(111) face of silicon with one hydrogen atom chemisorbed on each outermost atom, band of the rock of CH3 bonded to Si (mixed with the antisymmetric Si-C stretch of CH3 bonded to Si; the 3rd highest in wavenumber of 3 such; 3 modes per cell) at the reacting site after the step Si-H* + SiMe3(NMe2) → Si-SiMe3* + HNMe2, supercell cross-section 1.2 nm² by DFT-PBEsol (remark: the product may have lower forms) => intensity-weighted band center in the harmonic approximation 668 cm^-1
a-SiO2 (4.1 OH/nm²), band of the torsion of OH bonded to Si (one mode per cell) at the reacting site after the step O-H* + Si(nPr)(OMe)3 → O-Si(nPr)(OMe)2* + MeOH, supercell cross-section 1.5 nm² by DFT-PBEsol (remark: such values missed their lab check in r2SCAN+rVV10; one small patch, and a learned potential made the glass; the product may have lower forms; less sure, as it couples to atoms that were held) => harm. freq. 723 cm^-1
β-Si3N4(0001) with surface densities of 6.0 nm⁻² for NH2 and 6.0 nm⁻² for NH, band of the symmetric Mo-Cl stretch of Cl bonded to Mo (one mode per cell) at the reacting site before the step N-MoCl4* + NH3 → N-MoCl3(NH2)* + HCl (earlier: MoCl5 binds at N-H and loses Cl as HCl; one surface proton had also moved), supercell cross-section 1.5 nm² by rev-vdW-DF2 (remark: such values missed their lab check in r2SCAN+rVV10; less sure, as it couples to atoms that were held) => harm. freq. 340 cm^-1
a-HfO2 (6.7 OH/nm²), band of the bend of OH bonded to two Hf (the 3rd highest in wavenumber of 5 such; 3 modes per cell), supercell cross-section 1.2 nm² by r²SCAN+rVV10 (remark: such values missed their lab check in r2SCAN+rVV10; one small patch, and a learned potential made the glass) => intensity-weighted band center in the harmonic approximation 801 cm^-1, harmonic frequency with H replaced by D 604 cm^-1
hafnium zirconate (HfZrO4) (space group Pc), complex formed by an interstitial H atom and substitutional Sc on the Hf site, polar orthorhombic phase, Hf and Zr in alternate (001) planes, charge 0, C1 symmetry, local vibrational mode: the 3rd highest of 3, a bend or wag of H across its bond to O by DFT-r2SCAN (remark: may lie within the host's longitudinal optical band) => harm. freq. 799 cm^-1, harmonic vibrational frequency with ¹⁸O substituted for ¹⁶O at an O site 0.97 Å from the defect H atom 796 cm^-1